Within r2SCAN+D3(BJ), monoclinic InGa5TeSe2S3 [Cm, monoclinic] is found to have an energy of formation of -0.66 eV/atom.
orthorhombic Bi2Al4O9 [Pbam, orthorhombic] was studied in WC (remark: doubtful: it includes the strain energy of another functional's geometry), where its energy of formation equals -2.48 eV/atom.